Crystal; Space group; System; Functional; Remark; Result
K₂O₉Si₃Ti; P6₃/m, no. 176; -; r2SCAN; -; static dielectric constant ε0 10.3
ZnInGaS4; I-4; -; r2SCAN; -; "average on-site force constant of Zn 106 N/m; average on-site force constant of In 164 N/m; average on-site force constant of Ga 188 N/m; average on-site force constant of S 146 N/m"
Mg₃MoO₆; R3, no. 146; -; r2SCAN; -; "distance between the nearest molybdenum and oxygen atoms 1.86 Å; distance between the nearest magnesium and oxygen atoms 1.99 Å"
B₃CsO₇Si; Pna2₁, no. 33; -; r2SCAN; -; static dielectric constant ε0 5.2
NSbSr₃; P6₃/mmc, no. 194; -; r2SCAN + spin-orbit coupling; -; "σa/τ (undoped, 600 K) 2.8e-05 ×10¹⁸ per Ω m s; σa/τ (undoped, 900 K) 0.0023 ×10¹⁸ per Ω m s; c-axis electrical conductivity per relaxation time σ/τ of the undoped material at 600 K 8.1e-05 ×10¹⁸ per Ω m s; c-axis electrical conductivity per relaxation time σ/τ of the undoped material at 900 K 0.0072 ×10¹⁸ per Ω m s"
IrNbSe₄; Cm, no. 8; -; r2SCAN+rVV10 and r2SCAN; -; "largest longitudinal piezoelectric stress constant 0.48 C m⁻²; unsigned hydrostatic piezo coefficient dh 6.2 pC/N; maximum thickness-mode electromechanical coupling coefficient k_t² 0.9 %; highest e31,f under substrate clamping 0.62 C m⁻²"
Ruddlesden–Popper Sr3Ti2O7; I4/mmm; at 300 K; r2SCAN; -; "lattice thermal conductivity κL 4.8 W/m·K; lattice thermal conductivity without isotope scattering 4.8 W/m·K; κ_lat (grain size 100 nm) 4.1 W/m·K; thermal diffusivity due to phonons 1.8 mm²/s; constant-volume heat capacity 2.61 MJ/(m³ K); anharmonic phonon line width in % of frequency (heat-capacity-weighted average) 4.1"
ScAlCO; P63mc; holes; r2SCAN + spin-orbit coupling; -; "Seebeck coefficient S at T = 900 K and doping concentration 1e+18 cm⁻³ 720 μV/K; Seebeck coefficient S at T = 900 K and doping concentration 1e+19 cm⁻³ 523 μV/K; Seebeck coefficient S at T = 900 K and doping concentration 1e+20 cm⁻³ 327 μV/K; Seebeck coefficient S at T = 900 K and doping concentration 1e+21 cm⁻³ 144 μV/K"
RbBi(SCN)4; P21212; -; r2SCAN; signs depend on the cell's orientation; "lattice-mediated part of the Pockels coefficient r63 -7.10 pm/V; lattice-mediated part of the Pockels coefficient r52 -6.19 pm/V; lattice-mediated part of the Pockels coefficient r41 -2.17 pm/V"
FNa₅O₁₆Pr₄Si₄; I4̄, no. 82; -; r2SCAN; -; "n (E ⊥ c) 1.732; refractive index for polarisation parallel to the c-axis 1.742"
Ag₃Hg₂In₃Te₈; P4̄, no. 81; -; HSE06 + spin-orbit coupling; -; "intrinsic carrier density at 300 K 1.7e+14 cm⁻³; intrinsic carrier density at 600 K 5.9e+16 cm⁻³; intrinsic carrier density at 900 K 5.9e+17 cm⁻³"
Cs2CeCl6; P-3m1; -; r2SCAN+rVV10 and r2SCAN; -; "Frohlich constant for electrons 66.6; average longitudinal optical (LO) phonon energy 19 meV"
BeHg₃S₄; I4̄2m, no. 121; -; r2SCAN; -; "n (E ⊥ c) 2.834; refractive index for polarisation parallel to the c-axis 2.780"
Ni₃O₄; Cmmm, no. 65; -; r2SCAN+U; -; ΔHf -1.06 eV per atom
CrAsO4; Pnma; As 3d core level, reference: arsenic, in space group 166; r2SCAN; -; "EB measured from E_VBM 43.01 eV; core-level ΔEb 1.31 eV; ΔBE (initial-state contribution) 0.12 eV; final-state screening contribution to the chemical shift 1.19 eV"
ZnIn2TeSe3; P1; -; r2SCAN+rVV10; without LO-TO splitting; highest optical phonon frequency at Γ 212 cm^-1